According to DFT-HSE06, Cu3MnO4 (Fmmm) (remark: doubtful: the reference from which the result counts may be unsound) has an energy of mixing from CuO and MnO in the P42/mmc structure of -209.2 meV/atom.